DFT (LDA) predicts that ZrTi₂C₂ (space group R3̄m) has a net magnetic moment of 0.00 μB/atom.
hybrid DFT (HSE06) predicts that corundum-type In₂O₃ (space group R3̄c) has a net magnetic moment of 0.00 μB/atom.
r2SCAN+rVV10 predicts that fluorite-type SrCl₂ has a net magnetic moment of 0.00 μB/atom.
r2SCAN+rVV10 gives CoGe₃S₈F₄₈ (space group C2/m) (remark: the magnetic order is undecided) a net magnetic moment of 0.08 μB/atom.